DFT results

Task: estimate the r2SCAN result for Cu₃FeS₄ in P4̄3m.
Answer: 11 component of the elastic stiffness tensor in Voigt notation 80.6 GPa, 12 component of the elastic stiffness tensor in Voigt notation 25.3 GPa and 44 component of the elastic stiffness tensor in Voigt notation 20.6 GPa

Task: estimate the r2SCAN result for rubidium hexafluoroarsenate(V) in R3̄.
Answer: bulk-to-shear modulus ratio 1.90, P-wave velocity VP 2.88 km/s, sound velocity vT (shear mode) 1.60 km/s, Debye sound velocity vD 1.78 km/s, Debye characteristic temperature 215 K and minimal lattice thermal conductivity (k_min) 0.56 W/mK

Q: What does r2SCAN+rVV10 give for C₂₂H₂₈N₂O₂S₂ in C2?
A: The n(N 2p) per atom summed over filled states is 3.4, the normalized first moment of the occupied N 2p projected density of states about the VBM is -3.79 eV, the n(S 3p) per atom summed over filled states is 3.9 and the normalized first moment of the occupied S 3p projected density of states about the VBM is -2.93 eV.

Q: What does r2SCAN give for CoPdCu in P4/nmm?
A: The ΔEf is 0.0 eV per atom.

Task: estimate the r2SCAN result for Hf₇Co₂As₂ in Imm2.
Answer: Hf 5d PDOS at EF (states/eV/Hf atom) 0.76, Co 3d PDOS at EF (states/eV/Co atom) 0.65, As 4s PDOS at EF (states/eV/As atom) 0.013 and As 4p PDOS at EF (states/eV/As atom) 0.076

Task: estimate the HSE06 result for Zr2Br3Cl3 in Pm.
Answer: theoretical minimum direct energy gap 1.08 eV and theoretical E_gap with SO coupling 0.93 eV

Task: estimate the r2SCAN result for La₃Mg₇Ag₂ in R3̄m.
Answer: n(La 5d) per atom summed over filled states 2.7, occupied La 5d band center relative to the Fermi level -1.15 eV, n(La 4f) per atom summed over filled states 0.1, occupied La 4f band center relative to the Fermi level -0.71 eV, n(Ag 4d) per atom summed over filled states 9.9 and occupied Ag 4d band center relative to the Fermi level -5.17 eV

Q: What does r2SCAN give for NiPdCuGa in I4̄m2?
A: The shear modulus G is 60.4 GPa, the tensile modulus is 163 GPa, the negative ratio of transverse to axial strain is 0.35, the calculated density is 9.85 g cm⁻³, the bulk modulus −V(∂P/∂V) is 181 GPa and the universal elastic anisotropy index is 1.1.